Calculated properties

compound, space group, case, method, remark, E_surf [J m-2]
NbV2Ga, Fm-3m, (1 1 0) surface plane, DFT (r2SCAN), -, 2.37
Ba3Mg2In3, Cmcm, (0 0 1) surface plane, DFT (r2SCAN), -, 0.48
ZnGaAlAs2S, P3m1, (01-13) surface plane, DFT (r2SCAN), may be polar, 0.78
CoZn2Sn, P42/mnm, "(1 0 1) surface plane, spin polarisation off", r²SCAN+rVV10, -, 1.39
bilayer Ruddlesden–Popper LNO327, Cmcm, (1 0 0) surface plane, DFT (r2SCAN), -, 0.99
Zr3O, R-3m, (11-23) surface, DFT (r2SCAN), -, 1.79
silver indium disulfide, R-3m, (10-11) surface plane, DFT (r2SCAN), -, 0.39
HfTi7, P-6m2, (11-21) surface plane, DFT (r2SCAN), -, 2.22
VRuAs, F-43m, (3 3 1) surface plane, DFT (r2SCAN), may be polar, 1.87
CoNi2, P-3m1, (01-11) surface plane, DFT (r2SCAN), -, 2.21
Fe7Ge, C2/m, (0 0 1) surface plane, r²SCAN+rVV10, -, 2.50
Nb5As4, I4/m, (2 1 0) surface plane, DFT (PBEsol), -, 1.35
Ta3Fe3BiSb2, P3m1, "(11-20) surface, no spin", DFT (PBEsol), -, 2.19
GdTi4Fe5, P4/m, (100) surface, DFT (r2SCAN), -, 1.71
Fe4CoB3, I4/mcm, (2 1 3) surface plane, DFT (PBEsol), -, 2.94
InMo3F12, R-3, (0001) surface plane, DFT (r2SCAN), -, 0.61